Calculated properties

r2SCAN+rVV10 run on MgIn4 (space group P-3m1) finished: volume = 25 Å³ per atom
r2SCAN+rVV10 run on Ga7AsN8 (space group No. 8) finished: volume = 12 Å³ per atom
r2SCAN run on ScSbTe (space group No. 129) finished: volume = 26 Å³ per atom
r2SCAN run on LiCu2TaS4 (space group No. 111) finished: volume = 23 Å³ per atom
r2SCAN run on LiCu2Sn (space group No. 59) finished: volume = 15 Å³ per atom
PBEsol run on MgZr3N4 (space group Pm-3m) finished: volume = 11 Å³ per atom
r2SCAN run on Li2CaO (space group No. 156) finished: volume = 19 Å³ per atom
r2SCAN+rVV10 run on LiBa3Zn2Si3 (space group No. 189) finished: volume = 27 Å³ per atom